Simulation summary

WNb3O8 [Pmmm] by DFT-PBE → density of states within about 0.4 eV of the Fermi level 0.474 states/eV per atom
inverse Heusler Mn2CoSi [F-43m], neutral Mn vacancy (next to 4 Mn and 4 Si), 32-atom cell by DFT-PBE (remark: doubtful) → density of states within about 0.4 eV of the Fermi level 0.584 states/eV per atom, net spin moment of the cell 23 μB, largest spin moment on one atom 2.841 μB